Simulation summary

Formula & Space group & Functional & Result \\
\hline
Y$_3$Mg$_3$Rh$_2$Pt & P$\bar{6}$2m, no. 189 & r²SCAN & V$_{zz}$ at the Pt nucleus 9.15 ×10²¹ V/m²; asymmetry parameter of the electric field gradient at Pt 0.00 \\
Ag$_2$AuZn$_2$ & C2/m, no. 12 & r²SCAN & V$_{zz}$ at the Au nucleus 3.28 ×10²¹ V/m²; asymmetry parameter of the electric field gradient at Au 0.53; unsigned quadrupole coupling constant (QCC) of Au 43.4 MHz; highest nuclear quadrupole resonance frequency of gold 22.7 MHz \\
K$_4$HgAs$_2$ & R$\bar{3}$m, no. 166 & r2SCAN+rVV10 & V$_{zz}$ at the Hg nucleus -70.3 ×10²¹ V/m²; asymmetry parameter of the electric field gradient at Hg 0.00; unsigned quadrupole coupling constant (QCC) of Hg 657 MHz; highest nuclear quadrupole resonance frequency of mercury 329 MHz \\
Y$_2$MgIr$_5$B$_2$ & P4/mbm, no. 127 & r²SCAN & V$_{zz}$ at the B nucleus 0.28 ×10²¹ V/m²; asymmetry parameter of the electric field gradient at B 0.50 \\
Ni2Rh2Ir & R-3m & r²SCAN & V$_{zz}$ at the Ir nucleus 7.94 ×10²¹ V/m²; asymmetry parameter of the electric field gradient at Ir 0.00; unsigned quadrupole coupling constant (QCC) of Ir 157 MHz; highest nuclear quadrupole resonance frequency of iridium 78.3 MHz \\
LaNiIrGa2 & P4/nmm & r²SCAN & V$_{zz}$ at the Ir nucleus 27.9 ×10²¹ V/m²; asymmetry parameter of the electric field gradient at Ir 0.00; unsigned quadrupole coupling constant (QCC) of Ir 551 MHz; highest nuclear quadrupole resonance frequency of iridium 275 MHz \\
V$_4$Rh$_3$Ir$_2$ & C2/m, no. 12 & r²SCAN & V$_{zz}$ at the Ir nucleus 8.13 ×10²¹ V/m²; asymmetry parameter of the electric field gradient at Ir 0.76; unsigned quadrupole coupling constant (QCC) of Ir 160 MHz; highest nuclear quadrupole resonance frequency of iridium 87.6 MHz \\
CeIrSb & Pnma, no. 62 & r²SCAN & V$_{zz}$ at the Ir nucleus 12.4 ×10²¹ V/m²; asymmetry parameter of the electric field gradient at Ir 0.53; unsigned quadrupole coupling constant (QCC) of Ir 245 MHz; highest nuclear quadrupole resonance frequency of iridium 128 MHz; asymmetry parameter of the electric field gradient at Sb 0.05 \\
Ca8Ir2Zn & Cm & r²SCAN & V$_{zz}$ at the Ir nucleus -7.23 ×10²¹ V/m²; asymmetry parameter of the electric field gradient at Ir 0.28; unsigned quadrupole coupling constant (QCC) of Ir 143 MHz; highest nuclear quadrupole resonance frequency of iridium 72.2 MHz \\
Mn$_2$PtAu$_4$ & C2/m, no. 12 & r²SCAN & V$_{zz}$ at the Pt nucleus -11.5 ×10²¹ V/m²; asymmetry parameter of the electric field gradient at Pt 0.07 \\
Pb$_2$Ir$_2$O$_7$ pyrochlore & - & r²SCAN & V$_{zz}$ at the Ir nucleus -2.47 ×10²¹ V/m²; asymmetry parameter of the electric field gradient at Ir 0.00; unsigned quadrupole coupling constant (QCC) of Ir 48.8 MHz; highest nuclear quadrupole resonance frequency of iridium 24.4 MHz \\
Ca$_3$Ir$_2$Cu$_2$Si$_4$ & Immm, no. 71 & r²SCAN & V$_{zz}$ at the Ir nucleus 14.8 ×10²¹ V/m²; asymmetry parameter of the electric field gradient at Ir 0.02; unsigned quadrupole coupling constant (QCC) of Ir 291 MHz; highest nuclear quadrupole resonance frequency of iridium 146 MHz \\
Ba2Ir2In & C2/c & r²SCAN & V$_{zz}$ at the Ir nucleus -10.5 ×10²¹ V/m²; asymmetry parameter of the electric field gradient at Ir 0.65 \\
Pd$_8$Au$_2$B & Imm2, no. 44 & r²SCAN & V$_{zz}$ at the Au nucleus 1.50 ×10²¹ V/m²; asymmetry parameter of the electric field gradient at Au 0.34; unsigned quadrupole coupling constant (QCC) of Au 19.9 MHz; highest nuclear quadrupole resonance frequency of gold 10.1 MHz \\
LaScTiIr2 & I-4m2 & r²SCAN & V$_{zz}$ at the Ir nucleus -29.9 ×10²¹ V/m²; asymmetry parameter of the electric field gradient at Ir 0.24; unsigned quadrupole coupling constant (QCC) of Ir 590 MHz; highest nuclear quadrupole resonance frequency of iridium 298 MHz \\
Sr$_2$PdPt$_4$Sb$_3$ & P$\bar{4}$m2, no. 115 & r²SCAN & V$_{zz}$ at the Pd nucleus 0.54 ×10²¹ V/m² \\
VPd$_5$Au$_2$ & I4/mmm, no. 139 & r²SCAN & V$_{zz}$ at the Au nucleus 2.48 ×10²¹ V/m²; asymmetry parameter of the electric field gradient at Au 0.01 \\
LaIrAl$_4$ & Pmma, no. 51 & r²SCAN & V$_{zz}$ at the Ir nucleus -11.5 ×10²¹ V/m²; asymmetry parameter of the electric field gradient at Ir 0.07 \\
VFePdPt & I$\bar{4}$m2, no. 119 & r²SCAN & V$_{zz}$ at the Pt nucleus -1.61 ×10²¹ V/m²; asymmetry parameter of the electric field gradient at Pt 0.00 \\
AuGe$_{13}$Si$_{17}$P & P1, no. 1 & r²SCAN & V$_{zz}$ at the Au nucleus 54.2 ×10²¹ V/m²; asymmetry parameter of the electric field gradient at Au 0.10; unsigned quadrupole coupling constant (QCC) of Au 717 MHz; highest nuclear quadrupole resonance frequency of gold 359 MHz \\
La$_6$RuIr$_2$Br$_3$ & C2/m, no. 12 & r2SCAN+rVV10 & V$_{zz}$ at the Ir nucleus -20.2 ×10²¹ V/m²; asymmetry parameter of the electric field gradient at Ir 0.15 \\
Cu$_2$HgGeTe$_2$Se$_2$ & C2, no. 5 & r2SCAN+rVV10 & V$_{zz}$ at the Hg nucleus 7.14 ×10²¹ V/m²; asymmetry parameter of the electric field gradient at Hg 0.34 \\
Y$_4$Pt$_3$ & R$\bar{3}$, no. 148 & r²SCAN & V$_{zz}$ at the Pt nucleus 21.2 ×10²¹ V/m²; asymmetry parameter of the electric field gradient at Pt 0.97 \\
PdAuSn6 & C2/m & r²SCAN & V$_{zz}$ at the Au nucleus 5.65 ×10²¹ V/m²; asymmetry parameter of the electric field gradient at Au 0.16 \\